| Compound | Symmetry | Case | Theory | Result |
|---|---|---|---|---|
| InCo2ReZr4Sc8Si2 | #71 | - | DFT-r2SCAN | modulus of elasticity in shear 56 GPa; Young's modulus E 139 GPa |
| ZnHf3N2 | P63/mmc | - | DFT-r2SCAN | net magnetic moment μ 0.00 Bohr magnetons per atom |
| ZnTeO4 | #109 | - | DFT-HSE06 | calculated bandgap energy 1.23 eV |
| B1 SrO | - | - | a calculation of effective masses (r2SCAN on HSE06's structure, without spin-orbit coupling) | splitting between the top two valence bands at the VBM 0.00 eV |
| NbO(PO4) | Pca21 | - | DFT-r2SCAN | bulk modulus 56 GPa |
| Al3AsS3 | Pmn21 | - | DFT-HSE06 | calculated bandgap energy 2.43 eV |
| ZnK4Se3 | #11 | neutral Zn vacancy | r2SCAN+rVV10 | net magnetic moment of the vacancy supercell relative to the pristine supercell 0.00 μB |
| Ni3ZnN | Pm-3m | (111) surface, no spin | DFT-PBEsol | work function Φ 5.46 eV |
| Hf7Sc2N10 | #12 | - | DFT-r2SCAN | cell volume per atom 12.1 Å³ per atom |
| YCsTe4 | #140 | - | r2SCAN+rVV10 | cell volume per atom 37.0 Å³ per atom |
| LiMgCd4Zn5InS12 | P2/m | (001) surface | r2SCAN+rVV10 | ionization potential (semilocal DFT) 7.00 eV; electron affinity at the semilocal level 4.93 eV |
| NaSr2Y3Ag3Te9 | Pnma | - | DFT-r2SCAN | net magnetic moment μ 0.00 Bohr magnetons per atom |